Calculated properties

Compound & System & Theory & Remark & Result \\
\hline
H$_3$PO$_4$-assisted Si-O hydrolysis step in aqueous etching of SiO$_2$ (modeled by the SiF$_3$-OSi(OH)F$_2$ cluster) & 3 further explicit waters, etchant at 1 mol/L, associative path & ωB97M-V/SMD//B3LYP-D4 & this method missed its lab check; a lower path may exist & ΔG‡(25 °C, largest rise from reactants or any earlier minimum, incl. off-path) 50.1 kJ/mol; log₁₀(k$_{TST}$/s⁻¹) per bond (25 °C, [etchant] = 1 M) 4.0; log10 k$_{Eyring}$ (second order, per bond, k in L mol⁻¹ s⁻¹, dilute limit, 25 °C) 6.2 \\
aqueous-phase conversion of [Ta(C$_2$O$_4$)(OH)$_4$]⁻ to [TaO(C$_2$O$_4$)(OH)$_3$]²⁻ with release of H⁺ & ligand, in any protonation state: oxalate & ωB97M-V/C-PCM//B3LYP-D4 with no outer waters and a literature proton hydration energy & the same calculation in ωB97M-V/SMD missed its lab check & acidity constant pK_a at 25 °C 8.4 \\
amorphous In-Ga-Zn oxide (In:Ga:Zn = 4:1:1) & O atom (of a hydroxyl; neighbours Zn at 2.12 Å (which has 5 O), In at 2.18 Å (5 O), In at 2.34 Å (6 O); H at 0.987 Å; 0.99 Å from the defect) at interstitial H (charge +1; as a hydroxyl; nearest metals In at 2.5 Å, Zn at 2.5 Å, In at 2.6 Å, In at 2.8 Å and In at 3.0 Å) & r2SCAN meta-GGA & not checked against measurements; a learned potential made the glass; without the cell's charged background, about 0.2 eV higher per unit of positive charge; with the core hole its sign may differ & O 1s XPS binding energy shift (initial-state approximation) referenced to the mean of all O sites in the defect-free film 1.29 eV; initial-state contribution to the O 1s binding energy shift, referenced to the same atom with no defect present 1.65 eV \\
bismuth-doped InSb (F-43m) with a dopant concentration of 4.5×10²⁰ atoms/cm³ (3.12% of the antimony replaced) & periodic array of neutral dopants, at the undoped r2SCAN+rVV10 lattice, no spin-orbit coupling & r2SCAN meta-GGA & not checked against measurements & conduction band velocity renormalization v/v$_{undoped}$ at the nominal Fermi level for one electron per dopant (corrected for Brillouin-zone folding) 1.01; Bloch character of the unfolded conduction band at the filling level for one electron per dopant atom 99 %; fraction of conduction-band weight on bismuth at the level one electron per dopant would fill to 1.4 %; replaced-atom character of the undoped conduction band at the energy corresponding to a filling of one electron per dopant 1.4 % \\
CH$_3$CH$_2$CH$_2$(ads) → CH$_3$CH$_2$CH(ads) + H(ads) on Al/Cu-terminated η2-CuAl(001) in the b < c < a axis setting & - & RPBE//rev-vdW-DF2 & not checked against measurements & reaction energy at infinite separation of the adsorbed species 0.65 eV \\
a-InGaZnO (In:Ga:Zn = 2:1:2) & nearest metal to an H on metal at an O vacancy holding one H (charge +1) & LAK on r2SCAN geometries & such values missed their lab check, which had only other elements; a learned potential made the glass; some sites include a lasting rearrangement of the glass & mean absolute ¹¹⁵In NQCC (C_Q) for 4 sites occupied by In 317 MHz; smallest absolute ¹¹⁵In quadrupole coupling constant C_Q among 4 sites where the atom is In 221 MHz; largest absolute ¹¹⁵In quadrupole coupling constant C_Q among 4 sites where the atom is In 422 MHz; 1σ scatter of absolute ¹¹⁵In C_Q values over 4 sites occupied by In 101 MHz \\
HfO$_2$:(Sc,H) in the polar Pca2₁ phase, 6.25% cation-site Sc and 3.12% anion-site H & stress-free, one quasi-random Hf30Sc2O62H2 cell, uniform polarization reversal through the tetragonal structure & r2SCAN+rVV10 & this method missed its lab check; real films switch at far lower fields & homogeneous-switching coercive field from the path's steepest slope, forward 18.4 MV/cm; intrinsic E$_c$ from the steepest slope of the path (backward) 17.3 MV/cm \\
InN (P63mc) with Sn on 2.78% of the In sites (8.9×10²⁰ cm⁻³) & periodic array of neutral dopants, at the undoped r2SCAN lattice, no spin-orbit coupling & TASK on r2SCAN geometries & not checked against measurements & doped-to-undoped band velocity ratio at the Fermi surface, corrected for supercell band folding 1; spectral weight of the band crossing E$_F$ after unfolding 98 %; Sn character of the band at the Fermi surface 1.7 %; fraction of the band on the replaced host atom prior to doping, at the Fermi surface 1.1 % \\